Calculated properties

crystal & symmetry & method & result \\
\hline
(110)-oriented Mn$_3$NiSi surface & P2$_1$3, no. 198 & r²SCAN & specific surface energy 2.0 J m⁻² \\
In$_2$N$_3$Sc$_2$ & R$\bar{3}$m, no. 166 & r²SCAN & volume per atom 14 Å³ per atom \\
Be$_2$Ca$_3$Si$_3$ & Cmcm, no. 63 & PBEsol & calculated energy gap 0.0 eV \\
ordered MnHg$_{0.5}$Cd$_{0.5}$ & P4/mmm, no. 123 & r²SCAN & volume per atom 18 Å³ per atom \\